We ran HSE on a Be–Be defect pair (Be_Ga–Be_Ga) in GaN (charge -1, spin 1/2, about Cs symmetry, nucleus: Ga with 4 N at 1.93 to 1.96 Å, 1.94 Å from the atom with the most spin, mean of 2 alike) (remark: the isotropic part lacks core polarization) and found that its principal ⁶⁹Ga hyperfine value (smallest in size) is -105 MHz, its principal ⁶⁹Ga hyperfine value (middle in size) is -109 MHz and its principal ⁶⁹Ga hyperfine value (largest in size) is -110 MHz. We ran HSE on a C–Ga defect pair (C_As–Ga_As) in GaAs (charge 0, spin 1/2, about Cs symmetry, nucleus: Ga with 3 As at 2.41 to 2.48 Å and 1 Ga at 2.52 Å, 2.52 Å from the atom with the most spin, mean of 2 alike) (remark: probably depends on the cell's size; the isotropic part lacks core polarization) and found that its principal ⁶⁹Ga hyperfine value (smallest in size) is 117 MHz, its principal ⁶⁹Ga hyperfine value (middle in size) is 120 MHz and its principal ⁶⁹Ga hyperfine value (largest in size) is 252 MHz. We ran HSE on N on O's site next to interstitial Ga in beta-Ga2O3 (C2/m) (charge +1, spin 1/2, on the O site with 3 Ga at a mean 1.87 Å, about Cs symmetry, nucleus: Ga with 4 O at 1.85 to 2.14 Å and 1 Ga at 2.52 Å, part of the defect, 2.52 Å from the atom with the most spin) (remark: this charge is never the stable one; the isotropic part lacks core polarization) and found that its principal ⁶⁹Ga hyperfine value (smallest in size) is 1123 MHz, its principal ⁶⁹Ga hyperfine value (middle in size) is 1130 MHz and its principal ⁶⁹Ga hyperfine value (largest in size) is 1292 MHz. When a N–vacancy defect pair (N_P–Vac_P) in GaP (charge 0, spin 1/2, about C1 symmetry, nucleus: Ga with 3 P at 2.38 to 2.48 Å, 3.94 Å from the atom with the most spin) is calculated with HSE (remark: this charge is never the stable one; the isotropic part lacks core polarization), the principal ⁶⁹Ga hyperfine value (smallest in size) is 485 MHz, the principal ⁶⁹Ga hyperfine value (middle in size) is 488 MHz and the principal ⁶⁹Ga hyperfine value (largest in size) is 529 MHz.